{"formula": "Mo-substituted CoSi2(110) (one Co replaced in the terminating Co/Si plane)", "xc": "RPBE on rescaled rev-vdW-DF2 geometries", "remark": "the same calculation in rev-vdW-DF2 missed its lab check on pure metals", "E_f(Mo_Co) vs. solid Mo and FM bulk Co [eV]": 1.22}
{"formula": "single P-for-Si substitution 5.4 Å under the terminating Sc plane of ScSi(010)", "case": "c < a < b setting", "xc": "rev-vdW-DF2", "remark": "this method missed its lab check on pure metals; run without spin, though it may be magnetic", "energy change on replacing one silicon atom with phosphorus drawn from gaseous PH3 less 3/2 H2, the removed atom going to solid silicon [eV]": -0.97}
{"formula": "single Sb dopant replacing a host atom 2.3 Å under the Ru(10-11) surface", "xc": "BEEF-vdW on rescaled rev-vdW-DF2 geometries", "remark": "the same calculation in rev-vdW-DF2 missed its lab check on pure metals", "energy change on replacing one ruthenium atom with antimony drawn from gaseous SbH3 less 3/2 H2, the removed atom going to solid ruthenium [eV]": -0.36, "solute segregation energy (zero at the corresponding site 4.4 Å deep, negative where this site is more stable) [eV]": 0.20}
{"formula": "H substituting for one Rh atom 4.5 Å beneath the stepped Rh(211) surface", "case": "H at the vacancy edge, cost of creating the vacancy included", "xc": "BEEF-vdW on rescaled rev-vdW-DF2 geometries", "remark": "the same calculation in rev-vdW-DF2 missed its lab check on pure metals", "substitution energy of H for Rh, H from gaseous ½ H2, Rh returned to solid Rh [eV]": 1.88}